Computed values

## YHfCu2Al (P42/mnm, tetragonal), spin-restricted
DFT-r2SCAN results
calculated band gap: 0.0 eV